monoclinic LiSb$_{3}$O$_{8}$ in #14, neutral Li vacancy, 48-atom supercell, elemental reference states by r2SCAN+D3(BJ) → defect formation energy 6.6 eV
tetragonal YSc$_{2}$AlC in #123, neutral Y vacancy, 30-atom supercell, elemental reference states by r2SCAN+SOC → defect formation energy 4.8 eV
tetragonal Hf$_{2}$FeIr$_{2}$CuGa$_{2}$ in #115, neutral Ir vacancy (site 1 of 2), 32-atom supercell, elemental reference states by r2SCAN → defect formation energy 2.1 eV
rhombohedral Ti$_{2}$W$_{2}$C$_{3}$ in #160, neutral C vacancy (next to 6 Ti), 28-atom supercell, elemental reference states by HSE06 (remark: doubtful: it includes the strain energy of another functional's geometry) → defect formation energy 1.8 eV
monoclinic Ga$_{6}$Al$_{2}$NP$_{7}$ in #8, neutral interstitial Al, 48-atom supercell, elemental reference states by SevenNet-0 (machine-learned potential) → defect formation energy 1.5 eV
monoclinic GaAl$_{2}$B$_{3}$N$_{6}$ in #6, neutral Ga antisite on the Al site (site 2 of 2), 24-atom supercell, elemental reference states by r2SCAN → defect formation energy 2.0 eV
trigonal Hf$_{3}$NbC$_{2}$Si$_{2}$ in #156, neutral Hf antisite on the Nb site, 32-atom supercell, elemental reference states by HSE06 (remark: doubtful: it includes the strain energy of another functional's geometry) → defect formation energy -0.5 eV
MgPd2Ga in P63/mmc, neutral Mg vacancy, 32-atom cell, from the pure elements by TM (remark: doubtful: it includes the strain energy of another functional's geometry) → defect formation energy 2.7 eV